Simulation summary

DFT-r2SCAN predicts that V2O5 (I4/mmm) (on the lattice of Ta2O5) has a mean nearest-neighbour (NN) spacing of 1.905 Å and an average nearest-neighbor distance at the 5-coordinate V site of 1.915 Å.
DFT-PBEsol gives Ge3SiO8 (Cmmm) (+1% biaxial strain in the (001) plane) a lattice constant a of 6.224 Å, a lattice parameter b of 6.247 Å, a unit-cell edge length c of 5.644 Å, a density of 5.659 g/cm3, a mean nearest-neighbour (NN) spacing of 1.835 Å and a min. Ge–1NN distance of 1.871 Å.
AM05 gives zinc-blende GaP (F-43m) (remark: doubtful: it includes the strain energy of another functional's geometry) a formation energy from the elements of -0.4 eV atom⁻¹. In experiments on it, the formation enthalpy is -24.9 kcal/mol, or -0.54 eV/atom (sphalerite, 298 K, from cell with black phosphorus, emf).
MACE-MPA-0 (machine-learned potential) gives TmLa (P6̄m2, #187) a bulk modulus of 35 GPa.